Calculated properties

compound & symmetry & system & method & E$_{vac}$ − E$_F$ [eV] \\
\hline
CoCuSi2 & Pmc21 & (010) surface, 17.0 Å film & DFT (PBEsol) & 4.05 \\